Calculated properties

Crystal & Case & Theory & Remark & Result \\
\hline
amorphous In-Ga oxide (In:Ga = 1:5) & Ga atom (bonded to 5 O; 3.87 Å from the defect) at interstitial H (charge -1; as a hydroxyl; nearest metals Ga at 2.6 Å, Ga at 2.6 Å, Ga at 2.7 Å, Ga at 2.8 Å and Ga at 3.0 Å) & LAK on r2SCAN geometries & such values missed their lab check; a learned potential made the glass; metals trap two of the electrons, and in HSE06 such forms are almost never as stable as charge +1; includes a lasting rearrangement of the glass & ⁷¹Ga quadrupole coupling constant (C_Q) 28.9 MHz \\
amorphous In-Ga oxide (In:Ga = 2:1) & Ga atom (bonded to 5 O; to 4 O without the defect; 3.05 Å from the defect) at an O vacancy (charge 0; the missing O was bonded to 2 In and 1 Ga; nearest metals Ga at 1.7 Å, In at 1.9 Å, In at 2.4 Å, In at 3.0 Å and Ga at 3.1 Å) & r2SCAN & such values missed their lab check; a learned potential made the glass & ⁷¹Ga quadrupole coupling constant (C_Q) -17.8 MHz; EFG asymmetry parameter η 0.35 \\
a-In-Ga-O (cation ratio In:Ga = 1:2) & Ga atom (bonded to 4 O; 2.59 Å from the defect) at interstitial H (charge -1; as H on metal; nearest metals Ga at 1.6 Å, Ga at 2.2 Å, Ga at 2.6 Å, In at 2.8 Å and Ga at 3.1 Å) & LAK on r2SCAN geometries & such values missed their lab check; a learned potential made the glass; usually not the lowest form at this charge & ⁷¹Ga quadrupole coupling constant (C_Q) 20.2 MHz \\
a-Ga-Zn-O (cation ratio Ga:Zn = 2:1) & Ga atom (bonded to 4 O; 3.88 Å from the defect) at interstitial H (charge +1; as a hydroxyl; nearest metals Ga at 2.3 Å, Ga at 2.6 Å, Ga at 2.7 Å, Ga at 3.1 Å and Ga at 3.3 Å) & LAK on r2SCAN geometries & such values missed their lab check; a learned potential made the glass; includes a lasting rearrangement of the glass & ⁷¹Ga quadrupole coupling constant (C_Q) 11.1 MHz \\
amorphous Ga-Zn oxide (Ga:Zn = 5:1) & Ga atom (bonded to 4 O at 1.81 to 1.85 Å), defect-free, quenched sample 5 & r2SCAN & such values missed their lab check; a learned potential made the glass & ⁷¹Ga quadrupole coupling constant (C_Q) 13.3 MHz; EFG asymmetry parameter η 0.47 \\
amorphous phase of In-Ga-Zn-O with 1:3:6 cation stoichiometry & Ga atom (bonded to 4 O at 1.82 to 1.93 Å), defect-free, quenched sample 7 & HSE06 on r2SCAN geometries & such values missed their lab check; a learned potential made the glass & ⁷¹Ga quadrupole coupling constant (C_Q) 21.0 MHz \\
amorphous Ga2O3 & Ga atom (bonded to 5 O at 1.85 to 2.04 Å), defect-free, quenched sample 6 & HSE06 on r2SCAN geometries & such values missed their lab check; a learned potential made the glass; the sign means little, as η is near 1 & ⁷¹Ga quadrupole coupling constant (C_Q) -32.4 MHz \\
a-In-Ga-O (cation ratio In:Ga = 1:1) & Ga atom (with a share of the trapped electrons; neighbours O at 1.89, 1.90 and 1.94 Å; nearest metal In at 2.66 Å; 1.97 Å from the defect) at an O vacancy holding one H (charge -1; as H on metal; the missing O was bonded to 1 In and 2 Ga; nearest metals Ga at 2.0 Å, Ga at 2.2 Å, In at 2.3 Å, In at 2.8 Å and In at 3.5 Å) & HSE06 on r2SCAN geometries & such values missed their lab check; a learned potential made the glass; metals trap two of the electrons, and in HSE06 such forms are almost never as stable as charge +1; includes a lasting rearrangement of the glass & ⁷¹Ga quadrupole coupling constant (C_Q) -25.3 MHz; EFG asymmetry parameter η 0.34 \\
a-In-Ga-O (cation ratio In:Ga = 3:1) & Ga atom (bonded to 4 O; 3.72 Å from the defect) at an O vacancy holding one H (charge +1; as H on metal; the missing O was bonded to 3 In and 1 Ga; nearest metals Ga at 1.8 Å, In at 2.2 Å, In at 2.3 Å, In at 2.8 Å and Ga at 3.4 Å) & r2SCAN & such values missed their lab check; a learned potential made the glass; the sign means little, as η is near 1 & ⁷¹Ga quadrupole coupling constant (C_Q) -19.3 MHz; EFG asymmetry parameter η 1 \\
amorphous Ga-Zn oxide (Ga:Zn = 1:1) & Ga atom (bonded to 4 O; 3.85 Å from the defect) at interstitial H (charge -1; as a hydroxyl; nearest metals Zn at 2.5 Å, Zn at 2.6 Å, Zn at 3.0 Å, Ga at 3.0 Å and Zn at 3.2 Å) & r2SCAN & such values missed their lab check; a learned potential made the glass; metals trap two of the electrons & ⁷¹Ga quadrupole coupling constant (C_Q) 6.4 MHz; EFG asymmetry parameter η 0.81 \\
amorphous phase of In-Ga-Zn-O with 1:4:1 cation stoichiometry & Ga atom (bonded to 4 O; 3.43 Å from the defect) at interstitial H (charge -1; as H on metal; nearest metals Ga at 1.6 Å, Ga at 2.1 Å, In at 3.1 Å, Ga at 3.3 Å and Ga at 3.4 Å) & HSE06 on r2SCAN geometries & such values missed their lab check; a learned potential made the glass; usually not the lowest form at this charge; includes a lasting rearrangement of the glass & ⁷¹Ga quadrupole coupling constant (C_Q) 13.1 MHz \\
amorphous In-Ga-Zn oxide (In:Ga:Zn = 3:2:1) & Ga atom (bonded to 4 O; 3.87 Å from the defect) at an O vacancy (charge 0; the missing O was bonded to 1 In, 1 Ga and 1 Zn; nearest metals In at 1.8 Å, Ga at 2.5 Å, Zn at 2.6 Å, Zn at 2.7 Å and In at 3.3 Å) & r2SCAN & such values missed their lab check; a learned potential made the glass; it may ionize in a larger cell & ⁷¹Ga quadrupole coupling constant (C_Q) 10.4 MHz; EFG asymmetry parameter η 0.79 \\
amorphous Ga-Zn oxide (Ga:Zn = 1:2) & Ga atom (bonded to 4 O; 2.87 Å from the defect) at an O vacancy (charge 0; the missing O was bonded to 2 Ga and 1 Zn; nearest metals Zn at 1.5 Å, Ga at 1.9 Å, Ga at 2.4 Å, Ga at 2.9 Å and Zn at 3.2 Å) & LAK on r2SCAN geometries & such values missed their lab check; a learned potential made the glass; includes a lasting rearrangement of the glass & ⁷¹Ga quadrupole coupling constant (C_Q) 9.0 MHz \\
amorphous In-Ga-Zn oxide (In:Ga:Zn = 2:3:1) & Ga atom (bonded to 4 O at 1.82 to 1.88 Å) (the higher in coupling of 2 such), defect-free, quenched sample 8 & HSE06 on r2SCAN geometries & such values missed their lab check; a learned potential made the glass & ⁷¹Ga quadrupole coupling constant (C_Q) 15.3 MHz \\
amorphous In-Ga-Zn oxide (In:Ga:Zn = 1:3:2) & Ga atom (bonded to 4 O; 2.64 Å from the defect) at interstitial H (charge -1; as a hydroxyl; nearest metals Zn at 2.4 Å, Zn at 2.4 Å, Zn at 2.4 Å, Ga at 2.6 Å and In at 2.7 Å) & HSE06 on r2SCAN geometries & such values missed their lab check; a learned potential made the glass; metals trap two of the electrons, and in HSE06 such forms are almost never as stable as charge +1; includes a lasting rearrangement of the glass & ⁷¹Ga quadrupole coupling constant (C_Q) 12.4 MHz \\
amorphous phase of In-Ga-Zn-O with 1:2:1 cation stoichiometry & Ga atom (neighbours O at 1.83, 1.92, 1.94 and 1.99 Å; H at 1.70 Å; nearest metal Ga at 2.97 Å; 1.7 Å from the defect) at an O vacancy holding two H (charge 0; as two H on metals; the missing O was bonded to 2 In, 1 Ga and 1 Zn; nearest metals Zn at 2.1 Å, In at 2.2 Å, Ga at 2.3 Å, In at 2.4 Å and In at 3.3 Å) & r2SCAN & such values missed their lab check; a learned potential made the glass & ⁷¹Ga quadrupole coupling constant (C_Q) -21.6 MHz; EFG asymmetry parameter η 0.69 \\